When the bound H–vacancy pair, with the vacancy on the Si site, in nickel disilicide in Fm-3m (H next to 1 Ni and 1 Si) is calculated with r²SCAN (remark: not checked against measurements), the binding energy Eb between the vacancy and the H interstitial (zero-point vibrations omitted, positive if binding is favourable) is 1.23 eV and the E_bind(H_i–vacancy) incl. ZPE (attraction positive) is 1.18 eV.